DFT results

A Zn atom (bonded to 3 O; 3.72 Å from the defect) at an O vacancy (charge +2; the missing O was bonded to 1 Ga and 2 Zn; nearest metals Ga at 2.3 Å, Zn at 2.4 Å, Zn at 2.9 Å, Ga at 2.9 Å and Ga at 3.1 Å) in amorphous Ga-Zn oxide (Ga:Zn = 1:1) was studied in DFT-r2SCAN (remark: not checked against measurements; a learned potential made the glass; without the cell's charged background, about 0.2 eV higher per unit of positive charge; with the core hole its sign may differ), where its Zn 1s XPS binding energy shift (initial-state approximation) referenced to the mean of all Zn sites in the defect-free film equals 0.84 eV and its ΔE<sub>B</sub>(Zn 1s, initial state) with respect to the same site in the defect-free cell equals 0.21 eV.
Within DFT-r2SCAN, a Zn atom (neighbours O at 1.86, 1.93, 1.97 and 2.11 Å; nearest metal Zn at 2.58 Å; 2.84 Å from the defect) at interstitial H (charge +1; as a hydroxyl; nearest metals Zn at 2.4 Å, Ga at 2.5 Å, Zn at 2.6 Å, Zn at 2.6 Å and Zn at 2.8 Å) in amorphous Ga-Zn oxide (Ga:Zn = 1:5) (remark: not checked against measurements; a learned potential made the glass; includes a lasting rearrangement of the glass; without the cell's charged background, about 0.2 eV higher per unit of positive charge; with the core hole its sign may differ) is found to have a Zn 1s XPS binding energy shift (initial-state approximation) referenced to the mean of all Zn sites in the defect-free film of 0.00 eV and a ΔE<sub>B</sub>(Zn 1s, initial state) with respect to the same site in the defect-free cell of 0.30 eV.
Within DFT-r2SCAN, a Zn atom (bonded to 4 O; 3.37 Å from the defect) at an O vacancy with one H 4.1 Å away (charge -1; as H on metal; the missing O was bonded to 1 In and 3 Zn; the metals nearest to the vacant site are In at 1.4 Å, Zn at 1.8 Å, Zn at 2.1 Å, Zn at 2.7 Å and Zn at 3.3 Å) in a-InZnO (In:Zn = 1:3) (remark: not checked against measurements; a learned potential made the glass; it may ionize in a larger cell; metals trap two of the electrons, and in HSE06 such forms are almost never as stable as charge +1; without the cell's charged background, about 0.2 eV higher per unit of positive charge; with the core hole its sign may differ) is found to have a Zn 1s XPS binding energy shift (initial-state approximation) referenced to the mean of all Zn sites in the defect-free film of -0.09 eV and a ΔE<sub>B</sub>(Zn 1s, initial state) with respect to the same site in the defect-free cell of 0.11 eV.
A Zn atom (bonded to 4 O; 2.77 Å from the defect) at an O vacancy holding one H (charge +1; as H on metal; the missing O was bonded to 3 In and 1 Zn; nearest metals In at 2.0 Å, In at 2.1 Å, Zn at 2.5 Å, In at 2.6 Å and Zn at 3.2 Å) in amorphous oxide with a metal composition of In:Ga:Zn = 2:1:3 was studied in DFT-r2SCAN (remark: not checked against measurements; a learned potential made the glass; without the cell's charged background, about 0.2 eV higher per unit of positive charge; with the core hole its sign may differ), where its Zn 1s XPS binding energy shift (initial-state approximation) referenced to the mean of all Zn sites in the defect-free film equals 0.29 eV and its ΔE<sub>B</sub>(Zn 1s, initial state) with respect to the same site in the defect-free cell equals 0.03 eV.
A Zn atom (bonded to 4 O; 3.17 Å from the defect) at an O vacancy (charge +2; the missing O was bonded to 1 Ga and 3 Zn; nearest metals Ga at 2.1 Å, Zn at 2.3 Å, Zn at 2.4 Å, Zn at 2.5 Å and Zn at 3.2 Å) in amorphous Ga-Zn oxide (Ga:Zn = 1:2) was studied in DFT-r2SCAN (remark: not checked against measurements; a learned potential made the glass; without the cell's charged background, about 0.2 eV higher per unit of positive charge; with the core hole its sign may differ), where its Zn 1s XPS binding energy shift (initial-state approximation) referenced to the mean of all Zn sites in the defect-free film equals 0.15 eV and its ΔE<sub>B</sub>(Zn 1s, initial state) with respect to the same site in the defect-free cell equals 0.27 eV.
A Zn atom (bonded to 4 O; 3.92 Å from the defect) at an O vacancy (charge 0; the missing O was bonded to 2 In and 1 Ga; nearest metals Zn at 1.5 Å, Ga at 1.8 Å, In at 2.2 Å, In at 2.4 Å and In at 3.7 Å) in amorphous oxide with a metal composition of In:Ga:Zn = 1:2:1 was studied in DFT-r2SCAN (remark: not checked against measurements; a learned potential made the glass; with the core hole its sign may differ), where its Zn 1s XPS binding energy shift (initial-state approximation) referenced to the mean of all Zn sites in the defect-free film equals -0.12 eV and its ΔE<sub>B</sub>(Zn 1s, initial state) with respect to the same site in the defect-free cell equals 0.06 eV.
A Zn atom (bonded to 3 O; 3.98 Å from the defect) at an O vacancy holding one H (charge +1; as H on metal; the missing O was bonded to 2 Ga and 1 Zn; nearest metals Ga at 1.9 Å, Zn at 2.0 Å, Ga at 2.5 Å, Ga at 2.5 Å and Zn at 3.5 Å) in a-GaZnO (Ga:Zn = 2:1) was studied in DFT-r2SCAN (remark: not checked against measurements; a learned potential made the glass; includes a lasting rearrangement of the glass; without the cell's charged background, about 0.2 eV higher per unit of positive charge; with the core hole its sign may differ), where its Zn 1s XPS binding energy shift (initial-state approximation) referenced to the mean of all Zn sites in the defect-free film equals 0.89 eV and its ΔE<sub>B</sub>(Zn 1s, initial state) with respect to the same site in the defect-free cell equals 0.12 eV.
Within DFT-r2SCAN, a Zn atom (neighbours O at 1.99, 1.99, 1.99 and 2.07 Å; H at 1.78 Å; nearest metal Zn at 2.93 Å; 1.78 Å from the defect) at an O vacancy with one H 2.9 Å away (charge -1; as H on metal; the missing O was bonded to 1 In and 3 Zn; the metals nearest to the vacant site are Zn at 1.5 Å, Zn at 1.6 Å, Zn at 1.9 Å, In at 2.7 Å and In at 2.9 Å) in amorphous In-Zn oxide (In:Zn = 1:2) (remark: not checked against measurements; a learned potential made the glass; metals trap two of the electrons, and in HSE06 such forms are almost never as stable as charge +1; without the cell's charged background, about 0.2 eV higher per unit of positive charge; with the core hole its sign may differ) is found to have a Zn 1s XPS binding energy shift (initial-state approximation) referenced to the mean of all Zn sites in the defect-free film of 0.03 eV and a ΔE<sub>B</sub>(Zn 1s, initial state) with respect to the same site in the defect-free cell of -0.04 eV.